According to DFT-HSE06, SrHgTe2 [#156] has a calculated lowest direct bandgap of 0.58 eV and a bandgap calculated with spin–orbit coupling (SOC) of 0.29 eV.
According to DFT-HSE06, TiWFe2Os2Al2 [I-42d] has a calculated lowest direct bandgap of 0.61 eV and a bandgap calculated with spin–orbit coupling (SOC) of 0.59 eV.
At the DFT-HSE06 level, GaVO4 [#12] shows a calculated lowest direct bandgap of 3.80 eV.
At the DFT-HSE06 level, GeSeCl2 [#33] shows a calculated lowest direct bandgap of 4.12 eV, a bandgap calculated with spin–orbit coupling (SOC) of 4.05 eV, a mass per unit volume of 2.48 g/cm3 and an energy relative to competing phases of 7 meV/atom.
According to DFT-HSE06, Sr3AlO4F [#140] has a calculated lowest direct bandgap of 6.41 eV.
At the HSEsol level, ordered BeSe0.5S0.5 [#186] shows a calculated lowest direct bandgap of 5.14 eV, a mass per unit volume of 3.48 g/cm3 and an energy relative to competing phases of 20 meV/atom.
According to DFT-HSE06, ordered Mg0.75Zn0.25O [#12] has a calculated lowest direct bandgap of 4.59 eV and a mass per unit volume of 3.79 g/cm3.
At the HSE06+D3 level, Ag2ZnSnTe4 [I-4] shows a calculated lowest direct bandgap of 1.01 eV, a mass per unit volume of 6.17 g/cm3 and an energy relative to competing phases of 42 meV/atom.
According to DFT-HSE06, ordered CdTe0.75Se0.25 [#31] has a calculated lowest direct bandgap of 1.50 eV and a bandgap calculated with spin–orbit coupling (SOC) of 1.25 eV.
According to DFT-HSE06, Ba2MgH6 [#225] has a calculated lowest direct bandgap of 3.38 eV and a bandgap calculated with spin–orbit coupling (SOC) of 3.38 eV.
According to optB86b-vdW, GaS2 [Pmm2] has a calculated lowest direct bandgap of 0.85 eV.
According to DFT-HSE06, Ba2Sc2O5 [#57] has a calculated lowest direct bandgap of 4.18 eV and a bandgap calculated with spin–orbit coupling (SOC) of 4.17 eV.